Simulation summary

Crystal; Space group; Functional; Result
Zr4In2CO; P-3m1; PBEsol; E_form -1.1 eV per atom
Ni₈Ga; I4/mmm, No. 139; SevenNet-l3i5 (machine-learned potential); volume 11 Å3/atom